Calculated properties

Compound	Space group	Theory	Result
BiGeTe3	R-3	r2SCAN+rVV10	magnetic moment 0.00 μB per atom
Cu2SeS	P3m1	DFT-r2SCAN	theoretical E_gap 0.00 eV
Zr4TiZnSb2	I4/mcm	DFT-r2SCAN	shear modulus of elasticity 63 GPa; elastic modulus (E) 162 GPa
perovskite calcium manganese oxide	Pnma	r2SCAN+U	shear modulus of elasticity 114 GPa; elastic modulus (E) 287 GPa